Calculated properties

| crystal | space group | system | observed | theory | remark | result |
|---|---|---|---|---|---|---|
| Mo4S3Se2Te3 | Pm | +3% biaxial strain in the (001) plane | - | PBE+D3(BJ) | - | cell parameter a 5.854 Å; unit-cell parameter b 3.408 Å; c-axis lattice parameter 12.89 Å; density 6.599 g/cm3; average nearest-neighbor distance 2.511 Å; shortest S nearest-neighbour distance 2.398 Å |
| LiInB₂Si₂ | P3̄m1 | under 3 GPa | - | DFT-PBE | - | near-Fermi-level density of states (DOS, window half-width ≈ 0.2 eV) 0.225 states/eV per atom |
| GeSi4 | Cm | +1% biaxial strain in the (100) plane | - | Tersoff (force field) | - | volume per atom 20.8 Å3/atom |
| monoclinic MnSb₂S₄ | - | (001) plane strained biaxially by +0.75% | - | rev-vdW-DF2 | - | total magnetic moment per atom 0.71 μB per atom |
| Ti2Ni | Fd-3m | - | - | WC | doubtful: the average over energy may be far from the value at the Fermi level itself, and can even change the other way | near-Fermi-level density of states (DOS, window half-width ≈ 0.4 eV) 1.467 states/eV per atom |
| RhCoPd₂ | C2/m | - | - | DFT-PBE | - | total magnetic moment per atom 0.88 μB per atom |
| CaHfNi4Si4 | C2/m | +2% uniaxial strain along [100], other dimensions held | - | DFT-PBEsol | - | calculated electronic band gap 0.00 eV |
| Cs₂TiCl₄Br₂ | Imm2 | - | - | DFT-PBE | doubtful: it includes the strain energy of another functional's geometry | formation enthalpy -1.80 eV/atom |
| TiSnS4 | P-3m1 | - | - | r2SCAN+rVV10 | - | frequency of the lowest Γ-point optical mode (negative values denote imaginary frequencies) 29.05 cm-1 |
| RbMg2AsSe | I-4m2 | -1% biaxial strain in the (001) plane | - | DFT-PBEsol | without LO-TO splitting | highest-frequency Γ mode without LO–TO splitting 321 cm-1 |
| Ti₂HfCN₂ | Imm2 | - | - | DFT-PBEsol | - | near-Fermi-level density of states (DOS, window half-width ≈ 0.2 eV) 0.359 states/eV per atom |
| CdSnPSb | R3m | under 4 GPa | - | SevenNet-0 (machine-learned potential) | doubtful: it relaxed to a cell whose proportions differ from the given one's by over 8% | volume per atom 28.3 Å3/atom |
| OsPAs | Pmn2₁ | - | - | DFT-PBE | doubtful | mean high-frequency relative permittivity 19.56; directionally averaged long-wavelength refractive index 4.422 |
| cubic perovskite PbVO₃ | - | - | - | LDA+U | doubtful | total magnetic moment per atom 0.20 μB per atom |
| cubic SrF2 | Fm-3m | +1.5% biaxial strain in the (001) plane, other dimensions held | - | PBE+D3(BJ) | - | average electron effective mass 0.52 m0 |
| Al₂B₃P₅ | R3m | - | - | DFT-r2SCAN | - | volume per atom 15.0 Å3/atom |
| PtCo₂NiB₄ | Pm | under biaxial strain of -1.5% in the (100) plane, other dimensions fixed | - | DFT-r2SCAN | - | average nearest-neighbor distance 1.949 Å; shortest Ni nearest-neighbour distance 2.069 Å; longest Ni–X distance (X = first-shell neighbor) 2.194 Å |
| GST | Cm | (100) plane strained biaxially by +2.4% | - | DFT-r2SCAN | - | ⟨σ∥⟩ (tension positive) 1.264 GPa |
| BiInSe₃ | - | freestanding sheet, +1.5% in-plane biaxial strain | - | DFT-PBEsol | doubtful | IP 5.81 eV |
| Mn₅Re₂O₁₂ | C2/m | - | - | DFT-r2SCAN | - | total magnetic moment per atom 1.21 μB per atom |
| GdCuZn | Imm2 | - | - | DFT-PBE | - | formation enthalpy -0.31 eV/atom |
| zirconium titanate | P2₁/m | under 5 GPa | - | DFT-PBEsol | doubtful | c-axis lattice parameter 6.563 Å; longest Zr–X distance (X = first-shell neighbor) 2.484 Å |
| Ba₂SrTi₃O₉ | Cmmm | ε_[100] = +1.6%, uniaxial | - | DFT-r2SCAN | - | volume per atom 12.6 Å3/atom |
| AlYO₃ | P3m1 | - | AlYO3 (Pnma): bulk modulus 200.4 GPa | SevenNet-0 (machine-learned potential) | - | bulk modulus B 60 GPa |